First-principles data

When MgZn2O3 [P3m1] (at 2 GPa) is calculated with PBE, the atomic volume is 12.1 Å3/atom.